Calculations on Sr2NF (strontium nitride fluoride) in Pnma, no. 62 with r2SCAN yield a formation energy of -2.04 eV per atom. With a fit to the RPA's screening (on r2SCAN's bands), we obtain for PoS5Se6W6 in P31m, no. 157 an inverse range of the screening of 1.34 Å⁻¹. Calculations on a (1 1 1)-oriented surface of CuNiSb2 in Pnnm, no. 58 (ISPIN = 1) with r2SCAN yield a work function of 4.55 eV. Calculations on Mn2O6W in P4_2/mnm, no. 136 with r2SCAN+U yield a density of 6.65 g/cm³ and an energy above competing phases of 29 meV/atom. With r2SCAN, we obtain for BHf2Pb2 in P-3m1, no. 164 a formation energy of -0.26 eV per atom. Calculations on NbVO5 in P4/n with HSE06 yield a computed least direct gap of 3.29 eV. Calculations on B3CrMn2O9 in C2/c, no. 15 with HSE06 yield a magnetic moment of 0.33 μB per atom. Calculations on BeGe2N4Zn in I-4, no. 82 with HSE06 yield a computed band gap of 3.86 eV.